First-principles data

Calculations on the (310) surface of Ag2CdSiTe2Se2 in C2 with r2SCAN+rVV10 yield a surface energy of 0.41 J/m2.
With DFT-HSE06, we obtain for La2ThO5 in #166 a calculated band gap of 5.56 eV.
Calculations on the Co3Si (001) surface in #47 with DFT-r2SCAN yield a surface energy of 1.94 J/m2.
Calculations on W9TeO30 in P21/m with DFT-HSE06 yield a volume of 13.7 Å³/atom.
Experiment gives MoO3 (molybdite, Pnma) a density of 4.72 g/cm³ (calculated from X-ray cell). Calculations on molybdic anhydride (MoO3) in #122 with r2SCAN+U yield a density of 3.53 g/cm³ and an energy above competing phases of 25 meV/atom.
With DFT-HSE06, we obtain for Sr8PbZn15O24 in #25 a calculated band gap of 2.23 eV.
With rev-vdW-DF2, we obtain for AuC12F23 in #1 a density of 2.57 g/cm³ and an energy above competing phases of 428 meV/atom.
Calculations on stannite Ag2CdGeSe4 with DFT-r2SCAN yield a shear modulus of 14 GPa and a Young's modulus of 39 GPa.
With the study of doping limits (r2SCAN, against HSE06's band edges), we obtain for cubic K2Sn2O3 a p-type doping limit above the valence-band top of -1.11 eV and a n-type doping limit below the conduction-band bottom of 0.14 eV.
With DFT-HSE06, we obtain for InAlF6 in #225 a calculated band gap of 7.53 eV.
Calculations on Sc9B6N4H4 in #156 with DFT-r2SCAN yield a density of 3.76 g/cm³, an energy above competing phases of 34 meV/atom, a cohesive energy of 5.70 eV/atom and a states at Fermi level of 0.25 per eV per atom.
Calculations on the (100) surface of lead chloroiodide (PbICl) in #129 with r2SCAN+rVV10 yield a surface energy of 0.28 J/m2.
With DFT-r2SCAN, we obtain for the (11-22) surface of Hf3TaWSi3N in P-31m a surface energy of 2.28 J/m2.
Calculations on W3MoSe8 in #187 with r2SCAN+rVV10 yield a shear modulus of 37 GPa and a Young's modulus of 90 GPa.
Calculations on YCu2ScS4 in #6 with DFT-r2SCAN yield a bulk modulus of 84 GPa.
With DFT-r2SCAN, we obtain for Ge3Si9N16 in P-6 a net magnetic moment of 0.00 μB/atom.